| compound | space group | case | method | remark | result |
|---|---|---|---|---|---|
| Ti₄RuNi₃Si₄ | Pm, No. 6 | Ru_Ti (q = 0) defect (site 1 of 4), pure-element reservoirs, 24-atom supercell | HSE06 | doubtful: it includes the strain energy of another functional's geometry | defect formation energy 0.69 eV |
| Ti₃ZnAl | Cmcm, No. 63 | (010) surface plane, 10.3 Å thick film | MS-PBEl | doubtful: it includes the strain energy of another functional's geometry | surface energy per unit area 2.44 J m⁻² |
| WMo₂Si₆ | Fmmm, No. 69 | (001) surface plane, 13.6 Å thick film | rev-vdW-DF2 | - | calculated E_g 0.00 eV |
| SrPdSb | P-6m2, No. 187 | (11-20) surface plane, 6.8 Å thick film | HSE06 | doubtful: it includes the strain energy of another functional's geometry | surface energy per unit area 0.92 J m⁻² |
| ScAl₂Si | P4/mmm, No. 123 | Ge_Al defect, sublattice concentration 1/16 | HSE06 | - | D(E) averaged from about 0.4 eV below to about 0.4 eV above E_F 0.327 states/eV per atom |
| YPt₂In | P2₁/m, No. 11 | (010) surface plane, 10.9 Å thick film | r2SCAN+SOC | doubtful: it includes the strain energy of another functional's geometry | surface energy per unit area 1.46 J m⁻² |
| Ti4N | Pm-3m | - | r²SCAN | - | D(E) averaged from about 0.4 eV below to about 0.4 eV above E_F 0.956 states/eV per atom |
| A15 Nb₃In | - | W_In defect, sublattice concentration 1/8 | r2SCAN+rVV10 | - | substitution energy E_sub -0.33 eV |
| HfZrS₄ | - | V_Zr (q = 0) defect in a sheet, 24-atom simulation cell | r2SCAN+D3(BJ)-ATM | - | conduction band minimum below the vacuum level 5.16 eV |
| Nb₅As₄ | I4/m, No. 87 | W_Nb defect (12-fold site), sublattice concentration 1/15 | r²SCAN | - | D(E) averaged from about 0.4 eV below to about 0.4 eV above E_F 0.393 states/eV per atom |
| spinel Ni₂GeO₄ | - | H_O defect, sublattice concentration 1/16 | PBEsol | - | calculated energy separation between the highest filled and lowest empty states 0.115 eV |
| SrGaP | Pnma, No. 62 | Cl_P defect, sublattice concentration 1/8 | MACE-MPA-0 (machine-learned potential) | - | substitution energy E_sub -1.02 eV |